Calculated properties

r2SCAN meta-GGA gives Mg on Ga's site next to interstitial F in wurtzite GaN (P63mc) (charge 0, Cs symmetry, local vibrational mode: the 5th highest of 6, in a phonon gap) a fraction of the mode's kinetic energy on one N atom 1.98 Å from the defect Mg atom of 0.05 and a tilt of the defect Mg atom's oscillation direction away from the c-axis of 89 degrees.

r2SCAN meta-GGA predicts that Si on Y's site next to interstitial O in cubic Y2O3 (Ia-3) (charge -1, C1 symmetry, local vibrational mode: the 5th highest of 5 found about its light atoms) (remark: may lie within the host's longitudinal optical band) has a fraction of the mode's kinetic energy on one O atom 1.66 Å from the defect Si atom of 0.03.

r2SCAN meta-GGA predicts that Si on In's site next to Si on In's site in bixbyite In2O3 (Ia-3) (charge +2, C1 symmetry, local vibrational mode: the 2nd highest of 8 found about its light atoms, mainly a stretch of O-Si) (remark: further local modes may be missing) has a fraction of the mode's kinetic energy on one O atom 1.67 Å from the defect Si atom of 0.40, a fraction of the mode's kinetic energy on the defect Si atom that is farther from its nearest O of 0.33, a fraction of the mode's kinetic energy on one O atom 1.66 Å from the defect Si atom of 0.09, a mode kinetic energy fraction on the defect Si with the shorter nearest-neighbor Si–O distance of 0.06, a fraction of the mode's kinetic energy on one O atom 1.68 Å from the defect Si atom of 0.05 and a fraction of the mode's kinetic energy on one O atom 1.71 Å from the defect Si atom of 0.03.

r2SCAN meta-GGA gives a nearest-neighbor V_O–N_O pair in wurtzite ZnO (P6₃mc) (charge +1, Cs symmetry, local vibrational mode: the 2nd highest of 3 found about its light atoms) (remark: may lie within the host's longitudinal optical band) a kinetic energy distribution (KED) fraction for the N atom in the defect of 0.76, a squared amplitude of the normalised mass-weighted eigenvector on a Zn atom 1.93 Å from the defect N, larger of 2 such values of 0.04, a mode KE fraction on one Zn at 1.93 Å from defect N (lower of 2 values) of 0.03 and a tilt of the defect N atom's oscillation direction away from the c-axis of 89 degrees.

r2SCAN meta-GGA predicts that a nearest-neighbor N_O–Mg_Ga pair in β-Ga₂O₃ (C2/m) (charge +3, at a 6-fold site of Ga and a 3-fold site of O, C1 symmetry, local vibrational mode: the 2nd highest of 2, an asymmetric O-N-O stretch) has a kinetic energy distribution (KED) fraction for the N atom in the defect of 0.63, a fraction of the mode's kinetic energy on one O atom 1.36 Å from the defect N atom of 0.18 and a fraction of the mode's kinetic energy on one O atom 1.35 Å from the defect N atom of 0.13.

r2SCAN meta-GGA gives a nearest-neighbor P_In–Mg_In pair in zinc-blende InP (F4̄3m) (charge 0, C1 symmetry, local vibrational mode: the 9th highest of 12 found about its light atoms, in a phonon gap) (remark: further local modes may be missing) a squared amplitude of the mode's normalized mass-weighted eigenvector on one P atom 2.30 Å from the defect's P of 0.04, a fractional contribution of a nearby indium atom to the kinetic energy of the mode (lesser of 2 such contributions) of 0.03, a squared amplitude of the mode's normalized mass-weighted eigenvector on one P atom 2.61 Å from the defect's P of 0.03, a mode KE fraction on one P at 2.51 Å from defect Mg (lower of 2 values) of 0.02 and a tilt of the defect Mg atom's oscillation direction away from ⟨100⟩ of 13 degrees.

r2SCAN meta-GGA gives a nearest-neighbor N_O–N_O pair in anatase TiO₂ (charge +4, C2 symmetry, local vibrational mode: the only one, mainly a stretch of N-N) a proportion of the vibrational mode's kinetic energy carried by one atom of the defect's nitrogen pair of 0.50, a mode kinetic energy fraction on the second of the defect's two N atoms of 0.50 and a vibration angle from the c-axis for the other defect N atom of 85 degrees.

r2SCAN meta-GGA predicts that a nearest-neighbor N_O–La_Hf pair in ZrHfO₄ (Pc) (polar orthorhombic phase, Hf and Zr in alternate (001) planes, charge +2, at a 4-fold site of O, C1 symmetry, local vibrational mode: the 2nd highest of 2) (remark: may lie within the host's longitudinal optical band) has a kinetic energy distribution (KED) fraction for the N atom in the defect of 0.24, a squared amplitude of the normalized mass-weighted eigenvector on a nearby O atom (larger value of 2 such atoms) of 0.17, a fractional contribution of a nearby oxygen atom to the kinetic energy of the mode (lesser of 2 such contributions) of 0.07, a fraction of the mode's kinetic energy on one O atom 1.44 Å from the defect N atom of 0.06 and a fraction of the mode's kinetic energy on one O atom 1.45 Å from the defect N atom of 0.05.

r2SCAN meta-GGA predicts that a nearest-neighbor Oᵢ–Hᵢ pair in ferroelectric orthorhombic HfO₂ (charge -1, at a 3-fold site of O, C1 symmetry, local vibrational mode: the 2nd highest of 3, a bend or wag of H across its bond to O) has a kinetic energy distribution (KED) fraction for the H atom in the defect of 0.94 and a kinetic energy distribution (KED) fraction for the O atom in the defect of 0.05.

r2SCAN meta-GGA predicts that a nearest-neighbor Hᵢ–B_Si pair in 3C-SiC (F4̄3m) (3C polytype, charge 0, C3v symmetry, local vibrational mode: the highest of 2, mainly a stretch of C-H) has a kinetic energy distribution (KED) fraction for the H atom in the defect of 0.94, a fraction of the mode's kinetic energy on a C atom 1.09 Å from the defect's H atom of 0.06 and a tilt of the defect H atom's oscillation direction away from ⟨111⟩ of 0 degrees.

r2SCAN meta-GGA gives Cl on Se's site next to O on Se's site in 2H-WSe2 (P63/mmc) (2H polytype, at the measured lattice, charge +1, C3v symmetry, local vibrational mode: the highest of 4) a kinetic energy distribution (KED) fraction for the O atom in the defect of 0.90, a kinetic energy distribution (KED) fraction for the Cl atom in the defect of 0.05 and a tilt of the defect O atom's oscillation direction away from the c-axis of 0 degrees.

r2SCAN meta-GGA predicts that Al on Zn's site next to N on Te's site in ZnTe (F-43m) (charge 0, C3v symmetry, local vibrational mode: the 4th highest of 4 found about its light atoms, 2-fold degenerate) (remark: further local modes may be missing) has a kinetic energy distribution (KED) fraction for the Al atom in the defect of 0.85.